First-principles data

the aqueous cleavage of the Si-Sn bond of SiH3-SnH3 (a cluster model of SiGeSn) by HF2⁻, 3 further explicit waters, etchant at 1 mol/L, associative path | ωB97M-V/SMD//B3LYP-D4 (remark: this method missed its lab check) | Gibbs energy barrier at 25 °C (largest rise from the reactants or any minimum reached first) 59.9 kJ/mol | log10 of the Eyring rate per bond in s⁻¹ (25 °C, 1 mol/L of etchant) 2.3 | log10 of the second-order Eyring rate constant per bond in L mol⁻¹ s⁻¹ (25 °C, dilute limit) 2.3